Computed values

| Formula | Symmetry | Functional | B_0 [GPa] |
|---|---|---|---|
| orthorhombic ScZrPt₄Si₂ | Amm2, No. 38 | r²SCAN | 203 |
| hexagonal CaCdSn | P-62m, No. 189 | r²SCAN | 48 |
| orthorhombic ZrNiCu | Cmcm, No. 63 | r²SCAN | 157 |
| YHf4S8 | R-3m | r²SCAN | 65 |